## MoIr3 (Pm-3m, cubic)
DFT-r2SCAN results
density: 19.36 g/cm^3
energy relative to competing phases: 71 meV/atom
E_coh: 7.04 eV per atom
electronic density of states at the Fermi level N(E_F): 0.65 per eV per atom

## Eu2Zn2As3 (C2/m, monoclinic)
DFT-PBE results
density: 6.80 g/cm^3
energy relative to competing phases: 5 meV/atom
E_coh: 2.98 eV per atom
electronic density of states at the Fermi level N(E_F): 0.29 per eV per atom

## half-Heusler FeZrTe
DFT-PBE results
density: 8.09 g/cm^3
E_coh: 5.05 eV per atom

## Eu2ZnN2 (I4/mmm, tetragonal)
DFT-r2SCAN results
density: 7.85 g/cm^3
energy relative to competing phases: -26 meV/atom
E_coh: 4.00 eV per atom
electronic density of states at the Fermi level N(E_F): 0.83 per eV per atom

## LiFeF4 (P-421m)
PBE+U results
density: 3.36 g/cm^3

## Cs3AlS3 (C2/m)
DFT-r2SCAN results
density: 3.51 g/cm^3
energy relative to competing phases: -34 meV/atom
E_coh: 3.57 eV per atom

## Mn2RhGe (P4/mmm, tetragonal)
DFT-r2SCAN results
density: 8.42 g/cm^3
E_coh: 4.31 eV per atom
electronic density of states at the Fermi level N(E_F): 0.578 per eV per atom

## X1-Pr2SiO5
DFT-r2SCAN results
density: 5.71 g/cm^3
energy relative to competing phases: -61 meV/atom

## Mn3NiN (I4/mcm, tetragonal)
DFT-r2SCAN results
density: 6.75 g/cm^3
energy relative to competing phases: 48 meV/atom
E_coh: 4.19 eV per atom
electronic density of states at the Fermi level N(E_F): 0.57 per eV per atom

## Fe6BeB2 (I4/mcm, tetragonal)
DFT-r2SCAN results
density: 7.11 g/cm^3
E_coh: 5.11 eV per atom
electronic density of states at the Fermi level N(E_F): 0.451 per eV per atom

## RbKAu2S6 (C2, monoclinic)
r2SCAN+rVV10 results
density: 4.49 g/cm^3
energy relative to competing phases: 46 meV/atom
E_coh: 3.30 eV per atom

## Ga2Si9O20 (I-4, tetragonal)
DFT-r2SCAN results
density: 2.48 g/cm^3
energy relative to competing phases: 82 meV/atom
E_coh: 6.15 eV per atom

## Pb3GeO5 (P21, monoclinic)
DFT-PBE results
density: 7.76 g/cm^3
E_coh: 4.45 eV per atom

## Ca2TaN3 (Cmc21, orthorhombic)
DFT-PBE results
density: 5.09 g/cm^3
E_coh: 5.89 eV per atom

## La3SiCl3 (Pm-3m), no spin
DFT-r2SCAN results
density: 4.33 g/cm^3
E_coh: 4.84 eV per atom
electronic density of states at the Fermi level N(E_F): 0.415 per eV per atom

## IrVO4 (Cc, monoclinic)
r2SCAN+rVV10 results
density: 8.29 g/cm^3
energy relative to competing phases: 24 meV/atom
E_coh: 5.80 eV per atom